Calculated properties

dissociation of gas-phase GeBr$_{2}$I⁺ into GeBrI⁺ and Br by ωB97M-V//ωB97X-D3(BJ) (remark: not checked against measurements) → dissociation energy at 0 K 2.80 eV
H atom loss from gas-phase WO$_{2}$H$_{2}$⁻ to give WO$_{2}$H⁻ by ωB97M-V//ωB97X-D3(BJ) (remark: not checked against measurements; a ground state's spin is unsure; spin-contaminated) → dissociation energy at 0 K 3.34 eV
gas-phase dissociation Ge(OH)(hfac)⁻ → Ge(OH)⁻ + hfac, hfac: hexafluoroacetylacetonato by ωB97M-V//ωB97X-D3(BJ) (remark: not checked against measurements) → dissociation energy at 0 K 5.85 eV
dissociation of gas-phase CHF$_{2}$Cl⁺ into CHF$_{2}$⁺ and Cl by ωB97M-V//ωB97X-D3(BJ) (remark: not checked against measurements; may be wrong, to judge by measurements) → dissociation energy at 0 K 0.43 eV
splitting of W(CO)$_{4}$(PH$_{3}$)⁺ in vacuum into neutral W(CO)$_{3}$(PH$_{3}$) and the CO cation by ωB97M-V//ωB97X-D3(BJ) (remark: not checked against measurements; far from the other functionals) → dissociation energy at 0 K 8.71 eV
the gas-phase dissociation Ru(O)H2⁻ → Ru(O)H⁻ + H by ωB97M-V//ωB97X-D3(BJ) (remark: not checked against measurements; a ground state's spin is unsure) → dissociation energy at 0 K 3.13 eV
the gas-phase dissociation ZrI4⁺ → ZrI3 + I⁺ by ωB97M-V//ωB97X-D3(BJ) (remark: not checked against measurements; includes a large, rough spin-orbit shift) → dissociation energy at 0 K 4.23 eV
gas-phase dissociation Ta(SiH3)Cl4⁺ (rearranged) → TaCl4⁺ + SiH3 by ωB97M-V//ωB97X-D3(BJ) (remark: not checked against measurements) → dissociation energy at 0 K 1.24 eV
O atom loss from gas-phase MoO$_{2}$ClI⁻ to give MoOClI⁻ by ωB97M-V//ωB97X-D3(BJ) (remark: not checked against measurements; unsure, as CCSD(T) disagrees) → dissociation energy at 0 K 6.30 eV
Cl atom loss from gas-phase CClBr⁻ to give CBr⁻ by ωB97M-V//ωB97X-D3(BJ) (remark: not checked against measurements) → dissociation energy at 0 K 3.69 eV
gas-phase dissociation MgHEt⁺ → MgEt⁺ + H by ωB97M-V//ωB97X-D3(BJ) (remark: not checked against measurements) → dissociation energy at 0 K 1.38 eV
dissociation of gas-phase ReO$_{3}$F⁺ into ReO$_{3}$⁺ and F by ωB97M-V//ωB97X-D3(BJ) (remark: not checked against measurements) → dissociation energy at 0 K 3.85 eV
gas-phase fragmentation of the GaBr anion to Br⁻ and neutral Ga by ωB97M-V//ωB97X-D3(BJ) (remark: not checked against measurements) → dissociation energy at 0 K 1.13 eV
cleavage of the free Mg(OH) cation into Mg⁺ and a neutral OH fragment by ωB97M-V//ωB97X-D3(BJ) (remark: not checked against measurements) → dissociation energy at 0 K 3.21 eV
gas-phase dissociation GeCl4(NMe3)⁻ (in loosely held pieces) → GeCl3(NMe3) + Cl⁻ by ωB97M-V//ωB97X-D3(BJ) (remark: not checked against measurements) → dissociation energy at 0 K 1.69 eV
gas-phase dissociation Zn(SiMe3)2⁻ → Zn(SiMe3)⁻ + SiMe3 by ωB97M-V//ωB97X-D3(BJ) (remark: not checked against measurements) → dissociation energy at 0 K 2.01 eV
the gas-phase dissociation SO2F⁺ → SO2 + F⁺ by ωB97M-V//ωB97X-D3(BJ) (remark: not checked against measurements) → dissociation energy at 0 K 8.58 eV
gas-phase dissociation MnCpF⁻ → MnCp + F⁻ by ωB97M-V//ωB97X-D3(BJ) (remark: not checked against measurements; a ground state's spin is unsure; the ion may have a lower form) → dissociation energy at 0 K 2.38 eV
gas-phase dissociation Cu(OH)(Me-amd)⁻ (rearranged) → Cu(Me-amd)⁻ (rearranged) + OH, Me-amd: N,N'-dimethylacetamidinato by ωB97M-V//ωB97X-D3(BJ) (remark: not checked against measurements; the double hybrid and the other functionals disagree) → dissociation energy at 0 K 4.47 eV
anion dissociation (CFI$_{3}$⁻ → CFI$_{2}$ + I⁻, gas phase) by ωB97M-V//ωB97X-D3(BJ) (remark: not checked against measurements) → dissociation energy at 0 K 0.74 eV
the gas-phase dissociation GaHEt⁻ → GaH⁻ + C2H5 by ωB97M-V//ωB97X-D3(BJ) (remark: not checked against measurements) → dissociation energy at 0 K 2.25 eV
anion dissociation (WO$_{2}$H⁻ → WO$_{2}$ + H⁻, gas phase) by ωB97M-V//ωB97X-D3(BJ) (remark: not checked against measurements; a ground state's spin is unsure; spin-contaminated) → dissociation energy at 0 K 4.76 eV
gas-phase dissociation RhCp(C2Me2)⁻ → RhCp⁻ + MeC≡CMe, C2Me2: 2-butyne by ωB97M-V//ωB97X-D3(BJ) (remark: not checked against measurements) → dissociation energy at 0 K 2.49 eV
the gas-phase dissociation Ga(vinyl)3⁻ → Ga(vinyl)2⁻ + C2H3 by ωB97M-V//ωB97X-D3(BJ) (remark: not checked against measurements) → dissociation energy at 0 K 2.54 eV